Computed values

PBEsol run on orthorhombic cobalt platinum silicide CoPtSi₂ (Pmn2₁) finished: B_0 = 203 GPa